DFT results

CoPt3 [I4/mmm] by MEAM (force field) => softest optical mode frequency at q = 0 (negative if unstable) 122.5 cm^-1